Simulation summary

## Sr2HfO4 [Pbca]
DFT-r2SCAN results
volume: 15.2 Å³ per atom

## Ti2O [Fd-3m]
DFT-r2SCAN results
shear modulus G: 32 GPa
Young's modulus of elasticity: 90 GPa

## ReOs3Ir3 [R3m]
DFT-r2SCAN results
volume: 14.2 Å³ per atom

## Zn13InAsS13 [R3]
r²SCANh results
calculated energy gap: 2.56 eV

## Cu2HgGeTe2S2 [Fmm2]
DFT-r2SCAN results
volume: 24.1 Å³ per atom

## MgZnPN3 [Cc], ion: Mn2+, site: Zn
r²SCAN+U, scaled to measurement results
r2SCAN+U-derived photon energy of Mn(II) emission: 1.89 eV

## CaY2Rh2GeSi2 [Cmcm], (010) surface
DFT-r2SCAN results
specific surface energy: 1.00 J/m2

## Ba3Ge2Si2Te [I-42m], V_Te× center, tellurium-rich environment
r²SCAN+rVV10 results
E_f: 3.71 eV

## Ca2Sc2O5(130) surface [Cmcm]
r²SCAN+rVV10 results
specific surface energy: 1.24 J/m2

## In3TeSe3 [R-3]
r²SCAN+rVV10 results
minimum swap energy ΔE_swap over pairs of unlike atoms: 2.58 eV

## WMn4Pb4 [C2/m]
DFT-r2SCAN results
E_f: 0.27 eV/atom

## Y3Pt5Se [Pmmn]
DFT-r2SCAN results
E_f: -1.23 eV/atom

## W2NiB2 [Immm]
DFT-r2SCAN results
magnetic moment: 0.00 μB/atom

## Ni2IrPt(0001) surface [R-3m], slab: large
DFT-r2SCAN results
O adsorption energy (r2SCAN): 2.24 eV

## breithauptite (NiSb)
DFT-r2SCAN results
magnetic moment: 0.00 μB/atom

## Mg5Ag9(107) surface [P4/mmm]
DFT-r2SCAN results
workfunction: 4.08 eV